{"formula": "bare, unpassivated (100) TiN", "case": "Cl atom (in ClH2Si; bonded to Si, and to Ti of the surface) of reacted SiH2Cl2 (split into ClH2Si (on Ti) and Cl (on Ti)), coverage 0.86 per nm²", "xc": "RPBE ΔSCF on r²SCAN+rVV10 geometries", "remark": "its lab check passed, but had no case like this; other products may be lower", "binding energy E_b of the chlorine 2p3/2 level with respect to the Fermi energy after calibration to one experimental line [eV]": 199.53}
{"formula": "inward hopping of S at the Rh (111) facet", "case": "1.8 S atoms/nm², from its most stable site on the surface to that up to 2.15 Å deep", "xc": "RPBE on rescaled rev-vdW-DF2 geometries", "remark": "not checked against measurements; the saddle leads to a state with a displaced host atom", "overall activation barrier E_a (not ZPE-corrected) [eV]": 2.46}
{"formula": "amorphous HfO2 (6.7 F nm⁻²)", "case": "etch step *HfF5 + *O + HF(g) + HF(g) → *HfF5-F + *O-H + HF(g) (HF splitting its H-F bond over HfF5 and O, with a second HF as the proton's relay), at a site where one Hf atom starts bonded to F at 1.89, F at 2.06, F at 2.09, F at 2.15, F at 2.16, O at 1.96 Å, 1.19 nm² cell", "xc": "RPBE//r²SCAN+rVV10", "remark": "not checked against measurements; one patch of a glass that a learned potential made; one site of one small amorphous model; the barrier may be largely the molecule's release from another site; the surface is metastable, as it has a lower form", "barrier height measured from the adsorbed state [eV]": 0.47, "E_TS relative to the separated reactants [eV]": -0.09, "reverse activation energy from an intermediate [eV]": 0.50}
{"formula": "bare Mo(110) surface", "case": "reaction HfCl4 → HfCl3* + Cl* at a full inhibitor layer of bis(dimethylamino)dimethylsilane (bound by SiMe2(NMe2)2 → SiC6H17N2* + ½ H2; 2.0 per nm²), 1.54 nm² cell", "xc": "r²SCAN+rVV10", "remark": "the inhibitors move aside, over an unknown barrier", "Bader partial charge on the reacting Mo atom in the transition-state structure [e]": 0.03, "Bader partial charge on the reacting Hf atom in the transition-state structure [e]": 1.80, "Bader partial charge on the reacting Cl atom in the transition-state structure [e]": -0.70}
{"formula": "CH3I(ads) → CH3(ads) + I(ads) on TiSi(210) (Si termination, b < c < a setting)", "xc": "harmonic transition-state theory on optB88-vdW//rev-vdW-DF2", "remark": "the same calculation in rev-vdW-DF2 missed its lab check on barriers", "base-10 logarithm of the forward reaction rate constant in s⁻¹ at 200 °C": 5.2, "base-10 logarithm of the forward reaction rate constant in s⁻¹ at 300 °C": 6.4, "base-10 logarithm of the forward reaction rate constant in s⁻¹ at 400 °C": 7.3, "log10(k_rev/s⁻¹) at 300 °C, per site at unit coverages": -0.3, "base-10 logarithm of the reactive sticking coefficient at 300 °C": -0.8}
{"formula": "O overlayer of adatoms on Si-terminated NiSi2(111)", "case": "1.15 nm² cell", "xc": "r²SCAN+rVV10//rev-vdW-DF2", "remark": "not checked against measurements; lies above a mixture of thinner and denser layers in rev-vdW-DF2", "mean reaction energy per adsorbate for forming the adlayer from O2(g), at 2.6 nm⁻² [eV]": -2.57}
{"formula": "the reaction Si3H8* + I* → SiH3SiH2SiH2* + HI* on Si-terminated NbSi2(10-12)", "xc": "harmonic transition-state theory on RPBE//rev-vdW-DF2", "remark": "no saddle was found on the path", "log10 of the forward rate coefficient in s⁻¹ per surface site at 200 °C, for unit coverages of the reactants": -0.6, "log10 of the forward rate coefficient in s⁻¹ per surface site at 300 °C, for unit coverages of the reactants": 2.2, "log10 of the forward rate coefficient in s⁻¹ per surface site at 400 °C, for unit coverages of the reactants": 4.1, "log10(k_rev/s⁻¹) at 300 °C, per site at unit coverages": 9.1}
{"formula": "NiCl2(s)", "sg": "R-3m", "case": "etch reaction NiCl2(s) + 2 C2H6(g) → Ni(C2H5)2(g) + 2 HCl(g)", "xc": "HSE06-D3(BJ)//r²SCAN+rVV10", "remark": "only r2SCAN+rVV10 has a lab check's verdict", "overall energy of reaction per atom etched [eV]": 5.94}
{"formula": "AlSb (aluminum antimonide)", "case": "phosphorus atom occupying an aluminum lattice site (P_Al)", "xc": "DD-RSH-CAM", "remark": "spin-orbit coupling matters here, and is left out; a charge may not be stable", "E(−/0) - E_VBM [eV]": 1.64, "E_CBM - E(−/0) [eV]": 0.15, "E(2−/−) - E_VBM [eV]": 1.77, "E_CBM - E(2−/−) [eV]": 0.02}
{"formula": "α-alumina", "sg": "R-3c", "case": "gold atom occupying an aluminum lattice site (Au_Al), charge -2, atom: O with 3 Al at 1.78 to 1.86 Å, 1 Au at 2.09 Å and 1 O at 2.30 Å, 2.1 Å from the defect", "xc": "PBEsol ΔSCF on r²SCAN geometries", "remark": "such values missed their lab check", "O 1s binding energy shift with respect to the pristine bulk [eV]": -1.36}
{"formula": "the reaction H2O* → OH* + H* on Si-terminated tetragonal MoSi2(112)", "xc": "harmonic transition-state theory on optB88-vdW//rev-vdW-DF2", "remark": "the same calculation in rev-vdW-DF2 missed its lab check on barriers", "base-10 logarithm of the forward reaction rate constant in s⁻¹ at 200 °C": 9.2, "base-10 logarithm of the forward reaction rate constant in s⁻¹ at 300 °C": 9.7, "base-10 logarithm of the forward reaction rate constant in s⁻¹ at 400 °C": 10.0, "log10(k_rev/s⁻¹) at 300 °C, per site at unit coverages": -3.7, "base-10 logarithm of the reactive sticking coefficient at 300 °C": -2.2}
{"formula": "cubic CoSi2 (cobalt disilicide)", "sg": "Fm-3m", "case": "suspended (111)-oriented film, 1.53 nm in thickness,, 15 atomic layers, both faces Si-terminated and cut 0.77 Å above the next Co layer, 300 K, current along [1-21]", "xc": "PBEsol on rescaled r²SCAN geometries", "remark": "not checked against measurements", "ballistic conductance per unit width for a Fermi level shift of -0.2 eV [G₀/nm]": 16.8, "ballistic conductance per unit width for a Fermi level shift of -0.1 eV [G₀/nm]": 16.0, "ballistic conductance per unit width for a Fermi level shift of +0.1 eV [G₀/nm]": 15.0, "ballistic conductance per unit width for a Fermi level shift of +0.2 eV [G₀/nm]": 13.1}
{"formula": "short-circuited TiC(111)/GaN(0001)/TiC(111) capacitor with a wurtzite film and C-terminated electrodes", "case": "8 cation planes thick, rock-salt TiC strained to fit the film, single domain, at the interface that the polarization points away from", "xc": "r²SCAN+rVV10", "remark": "not checked against measurements; an interface reacted", "height of the first electrode layer above the film's outermost cations [Å]": 0.89, "interface-plane rumpling on the electrode side [Å]": 0.00, "Q_Bader/A of the electrode's nearer half [e/nm²]": 7.38, "Bader atomic charge averaged over the film's outermost N atoms [e]": -1.48, "largest outward offset of the film's N from its terminal cation layer [Å]": 2.22}
{"formula": "TaNCl* dissociation into TaCl* and N* on the N-terminated ε-TaN(10-11) surface", "xc": "harmonic transition-state theory on rev-vdW-DF2", "remark": "this method missed its lab check on barriers; the saddle has no imaginary mode on a rigid slab", "base-10 logarithm of the forward reaction rate constant in s⁻¹ at 200 °C": -1.7, "base-10 logarithm of the forward reaction rate constant in s⁻¹ at 300 °C": 0.9, "base-10 logarithm of the forward reaction rate constant in s⁻¹ at 400 °C": 2.7, "log10(k_rev/s⁻¹) at 300 °C, per site at unit coverages": 8.8}
{"formula": "tetragonal Zn2SnO4 (zinc orthostannate)", "sg": "P4122", "case": "gold atom occupying a zinc lattice site (Au_Zn), on the 4c site with 4 O neighbours at a mean 1.99 Å", "xc": "r2SCAN", "remark": "the spin is unsure", "m_loc(Au), q = 0, PAW-sphere projection [μ_B]": 0.47}
{"formula": "Si (silicon)", "case": "substitutional tellurium (Te_Si), charge +1, spin 1/2, about Td symmetry, nucleus: Si with 4 Si at 2.35 to 2.36 Å, 3.87 Å from the atom with the most spin, mean of 12 alike", "xc": "r²SCAN on HSE06 geometries", "remark": "probably depends on the cell's size; sensitive to the k-mesh; the isotropic part lacks core polarization", "isotropic hyperfine interaction with the ²⁹Si nucleus [MHz]": -2.53, "A_dip(²⁹Si) (A∥ = A_iso + 2A_dip) [MHz]": -0.68}